Computed values

hexagonal CaTaB4 (P6/mmm, No. 191) by r2SCAN meta-GGA → formation energy -0.59 eV per atom
rhombohedral SrIrF6 (R-3, No. 148) by r2SCAN meta-GGA → mean Bader charge (Sr) 1.77 e, mean Bader charge (Ir) 2.19 e, mean Bader charge (F) -0.66 e
cubic ScRuAl3 (Pm-3m, No. 221) by r2SCAN meta-GGA → nearest neighbours (Ru–Al) 2.60 Å, nearest neighbours (Al–Al) 2.72 Å, nearest neighbours (Sc–Al) 2.83 Å
SrSc4Pd5 (P4/mmm) by r2SCAN meta-GGA → electrons per atom (filled shells, Sc 3d) 1.7, band centre from the Fermi level (filled shells, Sc 3d) -2.44 eV, electrons per atom (filled shells, Pd 4d) 9.3, band centre from the Fermi level (filled shells, Pd 4d) -3.52 eV
monoclinic CuMg2IrO6 (P2_1/c, No. 14) by r²SCAN+U → sizes of spin moments (with spin-orbit coupling, Cu) 0.59 μB, sizes of spin moments (with spin-orbit coupling, Ir) 0.94 μB
Gd3S4 (I-43d) by r2SCAN meta-GGA → volume 21.2 Å³ per atom
Ni2Mn3W(PO4)6 (P1) by r²SCAN+U → bulk modulus 110 GPa
monoclinic Ti8NiSn2 (Cm, No. 8) by r2SCAN meta-GGA → plasma frequency 1.30 eV, rms Fermi velocity 1.58 ×10⁵ m/s, resistivity times mean free path 49.6 ×10⁻¹⁶ Ω m², lowest plasma frequency 1.15 eV, highest plasma frequency 1.51 eV, resistivity times mean free path along best axis 37.2 ×10⁻¹⁶ Ω m²